DFT results

OsCuCa3O6 [R-3c, No. 167] was studied in DFT (r2SCAN), where its density equals 5.78 g/cm³, its energy above competing phases equals 66 meV/atom and its cohesive energy equals 5.43 eV/atom.
W2Nb2Cr5O18 [P4_2nm, No. 102] was studied in r2SCAN+U, where its shear modulus equals 112 GPa and its Young's modulus equals 289 GPa.
Within r2SCAN+rVV10, NbSn2SiS6 [P1, No. 1] is found to have a formation energy of -0.70 eV per atom.
Within r2SCAN+U, Ti3Cr2SiO10 [C2, No. 5] is found to have a magnetic moment of 0.00 μB per atom.
Au4MoTe4 [P3] was studied in r2SCAN+rVV10, where its volume equals 23.9 Å³ per atom.
OsRuHf3MgBa6O18 [Pm, No. 6] was studied in DFT (r2SCAN), where its formation energy equals -2.98 eV per atom.
Within DFT (r2SCAN), Ga2MoB [P-3m1, No. 164] is found to have a density of 7.36 g/cm³, an energy above competing phases of 138 meV/atom, a cohesive energy of 4.51 eV/atom and a states at Fermi level of 0.63 per eV per atom.
Within derived from the RPA on the volume (on r2SCAN's orbitals), IrTh3H4O4 [P4/mbm, No. 127] is found to have a density by the RPA of 10.57 g/cm³.
CuNiPd3Se4 [P21] was studied in DFT (r2SCAN), where its calculated band gap equals 0.00 eV.
Ta11Te4 [P2/m, No. 10] (NM calculation) was studied in DFT (r2SCAN), where its volume equals 23.8 Å³ per atom.
Within DFT (r2SCAN), Sn5Co4 [C2/m, No. 12] is found to have a density of 6.22 g/cm³, an energy above competing phases of 58 meV/atom, a cohesive energy of 3.85 eV/atom and a states at Fermi level of 0.34 per eV per atom.
Co4BaN2 [I4_1/amd, No. 141] was studied in DFT (r2SCAN), where its volume equals 13.9 Å³ per atom.
GaInAg2Se4 [I-4, No. 82] was studied in r2SCAN+rVV10, where its formation energy equals -0.50 eV per atom.
a RhCo2(110) slab [I4/mmm, No. 139] was studied in DFT (r2SCAN), where its work function equals 4.92 eV.
Within DFT (r2SCAN), Pt2BaO5 [P-6m2, No. 187] is found to have a volume of 14.2 Å³ per atom.
Nb2RuO6 [P2_1, No. 4] was studied in DFT (r2SCAN), where its density equals 6.37 g/cm³, its energy above competing phases equals 26 meV/atom and its cohesive energy equals 6.44 eV/atom.